Computed values

Crystal	Symmetry	System	Functional	Remark	Result
Si2(CN2)N2	Aea2	O on N's site, site 8b at 0.03 0.09 0.06	DD-RSH-CAM	-	E_ZPL (hole capture, initial charge 0) 3.78 eV; Franck-Condon shift d_FC for capture of a hole by a center of charge 0 2.73 eV; average phonon energy for hole capture in charge state 0 105 meV; Huang–Rhys factor S (lower bound, hole capture, q = 0) 26.0; classical energy barrier for hole capture by multiphonon emission at charge 0 0.10 eV
monoclinic HfGe2O6	C2/c	(110) facet, outermost layer GeO2, subsurface O, from the bulk band edges	HSE	-	CBM depth below vacuum 3.18 eV
Heusler Ni2ZrGa	Fm-3m	(111) surface, ending in half a plane of Ni over Zr	r²SCAN	-	E_vac − E_F 3.59 eV
SbSe2	C2/m	Cl on Se's site, site 4i at 0.35 0 0.4, in the growth that favours it most	r²SCAN+rVV10 with HSE06 band edges	further charges may be stable	formation energy in the +1 charge state with the Fermi level at the valence band maximum -0.14 eV; formation energy in the -1 charge state with the Fermi level at the valence band maximum 2.20 eV
tetragonal GaZn2AgSe4	I-42m	Al(Zn), optimal growth conditions for forming the defect	r²SCAN with HSE06 band edges	-	formation energy ΔE_f with the Fermi level at the center of the bandgap 0.19 eV
Sr2Pd3Ge	R-3m	(01-12) surface, ending in half a plane of PdGe over Sr	r²SCAN	-	E_surf 0.72 J/m2
hexagonal AlPtHf	P-62c	(0001) facet, outermost layer Hf3Pt, subsurface Pt	r²SCAN	-	E_vac − E_F 3.83 eV
BaSrZn4	Immm	neutral Zn vacancy, Zn-rich	r²SCAN	-	defect formation enthalpy ΔH_f 0.69 eV
monoclinic SnBaS2	P21/c	(100) facet, outermost layer S, subsurface Sn and S, from the bulk band edges	HSE	-	CBM depth below vacuum 3.94 eV
cubic In5CaO8	F-43m	(100) facet, outermost layer half a layer of In, subsurface 2 O	r²SCAN	-	E_vac − E_F 3.82 eV
FexAl1−xPt3 (x = 0.5)	Pm-3m	random solid solution	r²SCAN	-	mean nearest-neighbor Fe–Pt bond distance 2.75 Å; mean nearest-neighbor Al–Pt bond distance 2.75 Å
triclinic V2Bi4O11	P-1	Mo(V)	DD-RSH-CAM	further charges may be stable	trap level E_t − E_v (+/0) 2.24 eV; trap depth E_c − E_t (+/0) 1.81 eV